Computed values

Ca substituting for Mg in MgTa3B8 in P6/mmm (1 in 4) was studied in PBEsol, where its density of states N(E) averaged over approximately EF ± 0.4 eV equals 0.231 states/eV per atom. Pd-site Cr (Cr_{Pd}) in trigonal PdSnF₆ in P-31c, no. 163 (on 1 of 6 sublattice sites) was studied in HSE06 (remark: doubtful: the cells may be in different spin or electronic states, so their differences needn't come from the stated change), where its total spin moment ms of the cell equals 6 μB. Ni-site Zn (Zn_{Ni}) (site 1 of 3) in tetragonal CoNi₃CuAl₅ in P4mm, no. 99 (on 1 of 12 sublattice sites) was studied in r²SCAN (remark: doubtful), where its total spin moment ms of the cell equals 2.174 μB. Pt-site Ag (Ag_{Pt}) (next to 3 Ca, 3 In, 1 La and 4 Pt) in hexagonal CaLaPt₄In₂ in P-6m2, no. 187 (on 1 of 16 sublattice sites) was studied in r²SCAN+rVV10 (remark: doubtful), where its substitution energy equals 0.98 eV. The (110) surface plane of cubic K₂MnH₆ in Fm-3m, no. 225 (8.6 Å thick film) was studied in PET-OMat-S (machine-learned potential), where its surface formation energy equals 0.16 J m⁻². A (10-10) film of K2AlF6 (about 10 Å thick (on the ordered crystal's own axes), with Cs for the outermost K) was studied in TM, where its density of states N(E) averaged over approximately EF ± 0.2 eV equals 1.507 states/eV per atom. Within MACE-MPA-0 (machine-learned potential), Mo-site Nb (Nb_{Mo}) (site 2 of 2) in tetragonal V₅Mo₃ in P4/mmm, no. 123 (on 1 of 12 sublattice sites) is found to have a substitution energy of 0.51 eV. A neutral vacancy on the F sublattice (V_{F}) in monoclinic CaMgPO₄F in C2/c, no. 15 (32 atoms/cell) was studied in rVV10, where its calculated largest Eg near the Fermi energy equals 3.308 eV and its calculated energy gap between occupied and unoccupied states equals 0.908 eV. The (11-20) surface plane of hexagonal ScAuIn in P6₃/mmc, no. 194 (9.5 Å thick film) was studied in PBEsol, where its surface formation energy equals 1.24 J m⁻². Within PBEsol, orthorhombic Sr₂Sc₂Ag₂Te₃Se₃ in Amm2, no. 38 is found to have a mean atomic volume of 25.6 A^3/atom. S-site Cl (Cl_{S}) (site 2 of 3) in trigonal Hf₃Sn₂S₃Se₇ in P3m1, no. 156 (on 1 of 9 sublattice sites) was studied in PBEsol, where its calculated energy gap between occupied and unoccupied states equals 0.000 eV. Within optB88-vdW, Y-site vanadium (site 1 of 2) in cubic Y₂O₃ in Ia-3, no. 206 (on 1 of 16 sublattice sites) (remark: doubtful: it includes the strain energy of another functional's geometry) is found to have a substitution energy of 4.40 eV. Within PBEsol, Ag substituting for Cu in BaMgCu2 in P63/mmc (1 in 16) is found to have a density of states N(E) averaged over approximately EF ± 0.4 eV of 0.512 states/eV per atom. Within BEEF-vdW, MgLiCuSiSTe3 in P1 (remark: doubtful) is found to have a hole effective mass mh* harmonically averaged over directions of 0.487 mₑ. ScMo2Al2In2 in Imm2 was studied in SCAN (remark: doubtful: it includes the strain energy of another functional's geometry), where its E_f equals -0.22 eV atom⁻¹. K4PdAs2 in R-3m was studied in PET-OMAD-S (machine-learned potential), where its mean atomic volume equals 35.1 A^3/atom. Within r²SCAN+SOC, the (110) surface plane of tetragonal Sc₂IrPt in P4/mmm, no. 123 (9.1 Å thick film) (remark: doubtful) is found to have a density of states N(E) averaged over approximately EF ± 0.2 eV of 0.612 states/eV per atom. orthorhombic MoCo₃ in Pmmn, no. 59 was studied in WC, where its magnetization M equals 0.34 Bohr magnetons per atom. The (110) surface plane of orthorhombic Bi₂OSF₂ in Pmc2₁, no. 26 (3.4 Å thick film) was studied in LDA (remark: doubtful: it includes the strain energy of another functional's geometry), where its surface formation energy equals 0.51 J m⁻². orthorhombic Ga₆AlAs₇ in Imm2, no. 44 was studied in r²SCAN, where its unit cell dimension a equals 4.009 Å, its b-axis length equals 28.06 Å and its lattice parameter c equals 5.668 Å. Sb-site Se (Se_{Sb}) in hexagonal Sr₃BSbO₃ in P6₃/mmc, no. 194 (on 1 of 6 sublattice sites) was studied in r²SCAN, where its unit cell dimension a equals 5.332 Å, its lattice parameter c equals 13.58 Å, its average nearest-neighbor distance at the 8-coordinate dopant site equals 3.410 Å and its volume change per atom equals -1.135 %. A neutral vacancy on the Cd sublattice (V_{Cd}) in orthorhombic Cd₂Zn₂SSe₃ in Amm2, no. 38 (32 atoms/cell) was studied in r²SCAN (remark: doubtful: the moment doesn't fit the electron count, so bands are partly filled on this k-mesh), where its total spin moment ms of the cell equals 0.875 μB and its maximum atom-resolved spin moment equals 0.212 μB. Within r²SCAN, the (11-20) surface plane of rhombohedral CoPd₂Ni₄ in R3m, no. 160 (5.1 Å thick film) is found to have a calculated electronic band gap of 0.00 eV. Within r²SCAN, O-site N (N_{O}) (site 5 of 5) in triclinic Li₄TeO₅ in P-1, no. 2 (on 1 of 20 sublattice sites) is found to have a total spin moment ms of the cell of 1 μB and a maximum atom-resolved spin moment of 0.687 μB.